Computed values

Calculations on InGeF₃ in P2₁/m with r2SCAN+rVV10 yield a me* of 0.86 mₑ.
Calculations on Ba₂ZnZrTe₅ in Cmc2₁ with r2SCAN+rVV10 yield a me* of 0.49 mₑ.
With r2SCAN+rVV10, we obtain for yttrium borohydride monoammoniate in Cmc2₁ a me* of 0.95 mₑ.
Calculations on LaAuO in R-3m with r2SCAN meta-GGA yield a me* of 0.62 mₑ.
Calculations on silver hexafluorotitanate in P4₂/mnm with r2SCAN meta-GGA yield a me* of 6.70 mₑ.
Calculations on Cs₃H₂I₃ in P-1 with r2SCAN+rVV10 yield a me* of 0.47 mₑ.
With r2SCAN meta-GGA, we obtain for Na3Si3N5 in P-1 a me* of 0.44 mₑ.
Calculations on Sc₃WO₇ in C222₁ with r2SCAN+U yield a me* of 1.50 mₑ.
With r2SCAN+rVV10, we obtain for AgCu2NbSe4 in P-42m a me* of 1.10 mₑ.
With r2SCAN+U, we obtain for Ca(VO)2(PO4)2 in Fdd2 a me* of 2.80 mₑ.
Calculations on RbVO2(HPO4) in Pbca with r2SCAN meta-GGA yield a me* of 5.00 mₑ.
With r2SCAN meta-GGA, we obtain for Ba₂AuO₃ in Cmcm a me* of 1.20 mₑ.